Simulation summary

Crystal; Symmetry; Theory; Remark; Result
Hf2CoIrBi2; I-42d; r2SCAN+rVV10; -; "highest hole effective mass in any crystal direction 0.56 m_0; separation ΔE between the top valence band and the next lower band at the hole band edge 0.12 eV; smallest splitting between the lowest and next conduction bands near the conduction band minimum 0.28 eV; minimum splitting between the top two valence bands near the VBM 0.04 eV"
ordered ZnSn₀.₅Ge₀.₅O₃; R3; r2SCAN; -; "highest hole effective mass in any crystal direction 4.49 m_0; separation ΔE between the top valence band and the next lower band at the hole band edge 0.35 eV; smallest splitting between the lowest and next conduction bands near the conduction band minimum 3.86 eV; minimum splitting between the top two valence bands near the VBM 0.01 eV"
PbCa₃Se₄; I4/mmm; r2SCAN+rVV10; or more; highest hole effective mass in any crystal direction 50 m_0
AgH2F3; Immm; r2SCAN+D4; or more; highest hole effective mass in any crystal direction 50 m_0
SrMn2Bi2; P-3m1; r2SCAN; -; "highest hole effective mass in any crystal direction 1.33 m_0; separation ΔE between the top valence band and the next lower band at the hole band edge 0.00 eV; smallest splitting between the lowest and next conduction bands near the conduction band minimum 0.60 eV; minimum splitting between the top two valence bands near the VBM 0.00 eV"
Hg₂GeSe₄; I4̄; r2SCAN; -; "highest hole effective mass in any crystal direction 0.77 m_0; separation ΔE between the top valence band and the next lower band at the hole band edge 0.00 eV; smallest splitting between the lowest and next conduction bands near the conduction band minimum 1.59 eV; minimum splitting between the top two valence bands near the VBM 0.00 eV; abs(Ec↑ − Ec↓) 0.00 eV; absolute VBM offset between spin channels 0.00 eV"
double perovskite CrFeBi₂O₆; -; r2SCAN; -; "highest hole effective mass in any crystal direction 5.40 m_0; separation ΔE between the top valence band and the next lower band at the hole band edge 0.36 eV; smallest splitting between the lowest and next conduction bands near the conduction band minimum 0.00 eV; minimum splitting between the top two valence bands near the VBM 0.04 eV"
Ag₂BaGeSe₄; I222; r2SCAN+rVV10; -; "highest hole effective mass in any crystal direction 0.61 m_0; separation ΔE between the top valence band and the next lower band at the hole band edge 1.74 eV; smallest splitting between the lowest and next conduction bands near the conduction band minimum 1.68 eV; minimum splitting between the top two valence bands near the VBM 1.65 eV; maximum electron or hole effective mass over all directions 0.61 m_0"
Sn₂CrTlSe₆; P3̄1m; r2SCAN+rVV10; -; "highest hole effective mass in any crystal direction 1.69 m_0; hole DOS mass 1.57 m_0; separation ΔE between the top valence band and the next lower band at the hole band edge 0.31 eV; minimum splitting between the top two valence bands near the VBM 0.18 eV"
tetragonal BaO₂; -; r2SCAN; -; "highest hole effective mass in any crystal direction 5.81 m_0; separation ΔE between the top valence band and the next lower band at the hole band edge 0.00 eV; smallest splitting between the lowest and next conduction bands near the conduction band minimum 1.69 eV; minimum splitting between the top two valence bands near the VBM 0.00 eV"
Mn₂CaSb₂; P3̄m1; r2SCAN+rVV10; -; "highest hole effective mass in any crystal direction 1.16 m_0; separation ΔE between the top valence band and the next lower band at the hole band edge 0.00 eV; smallest splitting between the lowest and next conduction bands near the conduction band minimum 0.65 eV; minimum splitting between the top two valence bands near the VBM 0.00 eV"
HgPb₂Br₆; P1̄; r2SCAN; -; "highest hole effective mass in any crystal direction 4.98 m_0; hole DOS mass 6.20 m_0; separation ΔE between the top valence band and the next lower band at the hole band edge 0.33 eV; minimum splitting between the top two valence bands near the VBM 0.02 eV"
RbSbO₂; C2/c; r2SCAN; -; "highest hole effective mass in any crystal direction 16.59 m_0; separation ΔE between the top valence band and the next lower band at the hole band edge 1.21 eV; smallest splitting between the lowest and next conduction bands near the conduction band minimum 1.45 eV; minimum splitting between the top two valence bands near the VBM 0.96 eV"
Mn2SeS; P4/nmm; r2SCAN; -; "highest hole effective mass in any crystal direction 2.12 m_0; separation ΔE between the top valence band and the next lower band at the hole band edge 0.13 eV; smallest splitting between the lowest and next conduction bands near the conduction band minimum 0.00 eV; minimum splitting between the top two valence bands near the VBM 0.07 eV"
Cs2Sn2O3; I4/mmm; r2SCAN+rVV10; -; "highest hole effective mass in any crystal direction 0.56 m_0; separation ΔE between the top valence band and the next lower band at the hole band edge 0.57 eV; smallest splitting between the lowest and next conduction bands near the conduction band minimum 0.00 eV; minimum splitting between the top two valence bands near the VBM 0.46 eV; abs(Ec↑ − Ec↓) 0.00 eV; absolute VBM offset between spin channels 0.00 eV"
ScCuTe₂; P6₃mc; PBE; -; "highest hole effective mass in any crystal direction 0.71 m_0; hole DOS mass 1.21 m_0; separation ΔE between the top valence band and the next lower band at the hole band edge 0.03 eV; minimum splitting between the top two valence bands near the VBM 0.00 eV; Nv*K* (electrons) 6.1"
Mn₂RbPSe; I4mm; r2SCAN+rVV10; or more; highest hole effective mass in any crystal direction 50 m_0
β-Na₃PS₄; -; r2SCAN+rVV10; -; "highest hole effective mass in any crystal direction 1.29 m_0; separation ΔE between the top valence band and the next lower band at the hole band edge 0.00 eV; minimum direct CB1–CB2 splitting near the CBM 1.94 eV; minimum splitting between the top two valence bands near the VBM 0.00 eV"
CaI₂; P3̄m1; r2SCAN+rVV10; -; "highest hole effective mass in any crystal direction 1.97 m_0; separation ΔE between the top valence band and the next lower band at the hole band edge 0.24 eV; smallest splitting between the lowest and next conduction bands near the conduction band minimum 1.61 eV; minimum splitting between the top two valence bands near the VBM 0.18 eV; average in-plane electron effective mass 0.56 m_0"
Tl₆Si₂O₇; R3̄; r2SCAN; -; "highest hole effective mass in any crystal direction 3.16 m_0; separation ΔE between the top valence band and the next lower band at the hole band edge 0.24 eV; smallest splitting between the lowest and next conduction bands near the conduction band minimum 0.58 eV; minimum splitting between the top two valence bands near the VBM 0.08 eV"
ordered Hg₀.₅Cd₀.₅CO₃; P2; r2SCAN; -; "highest hole effective mass in any crystal direction 5.19 m_0; separation ΔE between the top valence band and the next lower band at the hole band edge 0.08 eV; minimum direct CB1–CB2 splitting near the CBM 2.79 eV; minimum splitting between the top two valence bands near the VBM 0.08 eV"
Rb3YP2; Ibam; r2SCAN; -; "highest hole effective mass in any crystal direction 4.58 m_0; hole DOS mass 1.25 m_0; separation ΔE between the top valence band and the next lower band at the hole band edge 0.54 eV; minimum splitting between the top two valence bands near the VBM 0.24 eV"
InSb₂Se₄Br; C2/m; r2SCAN+rVV10; -; "highest hole effective mass in any crystal direction 1.99 m_0; separation ΔE between the top valence band and the next lower band at the hole band edge 0.39 eV; smallest splitting between the lowest and next conduction bands near the conduction band minimum 0.13 eV; minimum splitting between the top two valence bands near the VBM 0.08 eV; heavier-carrier mean m* 0.80 m_0"
wurtzite-derived MoZn₃N₄; -; r2SCAN; -; "highest hole effective mass in any crystal direction 2.02 m_0; separation ΔE between the top valence band and the next lower band at the hole band edge 0.46 eV; smallest splitting between the lowest and next conduction bands near the conduction band minimum 0.00 eV; minimum splitting between the top two valence bands near the VBM 0.39 eV; heavier-carrier mean m* 1.96 m_0; average effective mass m* of the heavier charge carrier relative to that of the lighter one 1.16"